DFT results

formula & symmetry & case & method & remark & result & experiment \\
\hline
ordered GaP$_{0.5}$As$_{0.5}$ & Pm, no. 6 & Sn$_{P}$ defect (site 1 of 4), 1 of 8 replaced & rev-vdW-DF2 & doubtful: it includes the strain energy of another functional's geometry & substitution energy 1.69 eV & - \\
Pd$_{3}$CuSe$_{6}$ & R3, no. 146 & Fe$_{Pd}$ defect (site 1 of 3), 1 of 12 replaced & optB86b-vdW & doubtful: it includes the strain energy of another functional's geometry & substitution energy 0.06 eV & - \\
rock-salt ZnO & Fm-3m & - & Hartree-Fock & - & calculated maximum gap around the Fermi energy 12.04 eV; calculated energy gap between occupied and unoccupied states 12.04 eV & ZnO (phase not stated): band gap = 3.2 eV (near room temperature) \\
Cu2In3 & P-3m1 & - & r²SCAN & - & unit cell dimension a 4.500 Å; c-axis length 5.487 Å & - \\
Sc$_{2}$MoMn (110) & P4mm, no. 99 & 8.5 Å thick film & r²SCAN & - & work function Φ 3.54 eV & - \\
Co$_{3}$CuAl$_{2}$ & P3m1, no. 156 & - & GGA-PBEsol & - & transverse wave speed c$_{T}$ in a polycrystalline solid 3.185 km s⁻¹; Debye temperature (elastic) 467.3 K & - \\
SrRh$_{6}$GeAs$_{3}$ & P$\bar{6}$m2, no. 187 & - & r²SCAN & - & unit cell dimension a 7.234 Å; c-axis length 3.830 Å & - \\
GaSn$_{2}$Bi & I$\bar{4}$2d, no. 122 & - & SevenNet-l3i5 (machine-learned potential) & - & elastic stiffness c44 8.30 GPa; ν$_{H}$ 0.396; longitudinal sound speed in the polycrystalline material 2.456 km s⁻¹; transverse wave speed c$_{T}$ in a polycrystalline solid 1.018 km s⁻¹; Debye temperature (elastic) 104.6 K & - \\
GaAlS$_{2}$Se & Cmc2$_{1}$, no. 36 & - & HSE06+D3 & - & hole effective mass (harmonic mean over directions) 0.885 m0 & - \\
HfSSe & C2/c, no. 15 & - & HSE06+D3 & - & volume 24.2 Å^3/atom & - \\
HfZr2MoC4 & R3m & (11-20) surface, 8.1 Å film & BLYP & doubtful: it includes the strain energy of another functional's geometry & γ$_{surf}$ 2.57 J m-2 & - \\
TaW2Mo & Immm & (010) surface, 4.5 Å film & vdW-DF3-opt1 & doubtful: it includes the strain energy of another functional's geometry & γ$_{surf}$ 3.26 J m-2 & - \\